At the PET-OMat-S (machine-learned potential) level, AuCdGe8 [Cmmm] shows a bulk modulus of 57 GPa.